Computed values

Formula; Case; Theory; Remark; Minimum Mo–Mo bond length [Å]; Largest bond length d(Mo–Mo) [Å]; Distance from surface Mo to the bonded O atom of the adsorbate [Å]
clean Mo(110); "surface Mo atom (bonded to 10 Mo, and to O of the adsorbate; 0.1 Å above the adsorbate-free surface's top heavy atom; one of 4 alike) beside reacted Si(nPr)(OMe)3 (split into C5H13O2Si (on Mo) and CH3O (on Mo)), surface coverage 0.65 nm⁻²"; r2SCAN+rVV10; other products may be lower; 2.66; 3.23; 2.42